cubic calcium niobium oxide Ca2Nb2O7 in Fd-3m, no. 227, Sr incorporated on the Ca sublattice, 1 out of 8; r2SCAN meta-GGA; lattice constant a 10.46 Å; mean distance from the doped site to its 2 nearest neighbours 2.396 Å; change in volume per atom 0.816 %
hexagonal scandium silver telluride Sc6AgTe2 in P-62m, no. 189, (10-10) slab, film thickness 6.7 Å; HSE06 hybrid DFT; density of states within about 0.2 eV of the Fermi level 0.795 states/eV per atom
tetragonal lanthanum rhodium phosphide LaRh2P2 in P4/nmm, no. 129, (100) slab, film thickness 6.2 Å; vdW-DF3-opt2 (remark: doubtful: it includes the strain energy of another functional's geometry); surface energy 1.43 J/m²
monoclinic cesium zinc arsenide CsZnAs in C2/m, no. 12, (010) slab, film thickness 10.4 Å; HSE06 hybrid DFT; electron affinity 2.04 eV
orthorhombic Rb2SSe2 in Cmc21, no. 36; r2SCAN meta-GGA; bulk modulus 14 GPa
tetragonal rubidium gold iodide Rb3AuI2 in I4/mmm, no. 139; HSE06 hybrid DFT; formation energy -1.20 eV per atom
trigonal ordered In0.75Al0.25As0.875Sb0.125 in P3m1, no. 156, Ge incorporated on the As sublattice (site 4 of 7), 3.57% Ge doping; r2SCAN meta-GGA; lattice constant a 4.259 Å; lattice constant c 28.27 Å; mean distance from the doped site to its 4 nearest neighbours 2.582 Å; change in volume per atom -0.296 %
orthorhombic BeSiP2 in Pmn21, no. 31; PBEsol0; calculated band gap 1.59 eV